Calculated properties

compound; space group; case; functional; result
VSnS2Se2; Pm; sheet, 1 layer; LDA; "near-Fermi-level density of states (DOS, window half-width ≈ 0.2 eV) 0.477 states/eV per atom; degree of spin polarisation around E_F 36.18 %; max. atomic spin moment m_s 0.772 μB"
LaNaOSe; R3m; (11-20) slab, t_film = 8.0 Å; GGA-PBE; electron affinity (EA) 2.29 eV